DFT results

| crystal | space group | system | functional | remark | result |
|---|---|---|---|---|---|
| YCuSn | P6₃mc, no. 186 | same cell size and shape as YAuSn | SevenNet-l3i5 (machine-learned potential) | without LO-TO splitting | highest zone-center phonon frequency 144 cm⁻¹ |
| AgTlGeF6 | P312 | -4.5% biaxial strain in the (0001) plane, other dimensions held | DFT (PBEsol) | - | lowest optical phonon at the zone centre (negative if imaginary) -64.68 cm⁻¹; mean electronic relative permittivity 2.658; long-wavelength refractive index (mean over directions) 1.630; birefringence (extraordinary less ordinary index) -0.011 |
| B2NP | P-4m2 | - | hybrid DFT (HSE06) | - | calculated smallest direct gap 2.241 eV |
| Mn₄Pd₄Ge | I4/mmm, no. 139 | - | r²SCAN+rVV10 | not the ground state | density of states within about 0.2 eV of the Fermi level 0.438 states/eV per atom; spin polarisation near the Fermi level -24.34 %; largest spin moment on one atom 4.126 μB |